Simulation summary

RPBE gives the neutral point defect N_i in GeSi5N8 in I-4, tetragonal (calculated in a cell of 28 atoms) a theoretical largest energy gap near the Fermi level of 1.259 eV and a theoretical energy gap between occupied and unoccupied states of 0.628 eV.

rev-vdW-DF2 gives the (001) monoclinic InGaO3 surface (5.9 Å thick layer) (remark: doubtful: it includes the strain energy of another functional's geometry) a surface formation energy of 1.31 J m-2.

PET-OMat-S (machine-learned potential) predicts that In2Al5 in C2/m, monoclinic has a formation energy from the elements of 0.09 eV per atom.

GGA-PBEsol gives the point defect Cr_V in VFeN2 in P-4m2, tetragonal (1/8 substitution) a density of states N(E) averaged over approximately EF ± 0.4 eV of 0.813 states/eV per atom, a spin polarization P close to the Fermi level of -2.08 % and a largest local magnetic moment (spin contribution) of 1.057 μ_B.

GGA-PBEsol predicts that CsReN2F2 in C2/c, monoclinic has an average nearest-neighbor distance around Cs (CN = 10) of 3.098 Å.

GGA-PBE predicts that In3AlGa2Zn3O12 in Cm, monoclinic has a mean atomic volume of 12.0 Å^3/atom.

GGA-PBE gives the (11-20) surface of Pb3SSeTe in P3m1 (6.6 Å film) a surface formation energy of 0.38 J m-2.

rVV10 predicts that a free-standing 2D crystal of Sb6SSe4Te4 in Cm, monoclinic (thickness 1 layer) has a formation energy from the elements of -0.14 eV per atom.

PBEsol+D3(BJ) predicts that the (100) InAlO3 surface in C2/m, monoclinic (12.8 Å thick layer) has an electron affinity χ of 4.41 eV.

As measured, NbC (Fm-3m) has a mean surface energy of 2.35 J/m². optB88-vdW predicts that the (001) rocksalt NbC surface (8.9 Å thick layer) (remark: doubtful: it includes the strain energy of another functional's geometry) has a surface formation energy of 1.71 J m-2.

PET-OMat-S (machine-learned potential) predicts that Hf2N2Se in P-3m1, trigonal has a formation energy from the elements of -1.71 eV per atom.

rSCAN predicts that the point defect Se_N in willemite-II Si3N4 in I-43d, cubic (1/16 substitution) (remark: doubtful) has a total spin moment per cell of 0.481 μ_B and a largest local magnetic moment (spin contribution) of 0.023 μ_B.

HSEsol predicts that the neutral point defect V_Sb in a sheet of SnBiSbTe4 (calculated in a cell of 28 atoms) (remark: doubtful) has a total spin moment per cell of 0.000 μ_B and a largest local magnetic moment (spin contribution) of 0.000 μ_B.

GGA-PBEsol gives the (111) Mg3Bi surface in Pm-3m, cubic (15.8 Å thick layer) a theoretical band gap of 0.00 eV.

revPBE predicts that the (10-10) La2Pd4CdPb surface in P-3m1, trigonal (4.0 Å thick layer) (remark: doubtful: it includes the strain energy of another functional's geometry) has a surface formation energy of 1.08 J m-2.

GGA-PBEsol gives the (10-10) AuCuSb2 surface in P-3m1, trigonal (14.9 Å thick layer) a density of states N(E) averaged over approximately EF ± 0.2 eV of 0.350 states/eV per atom.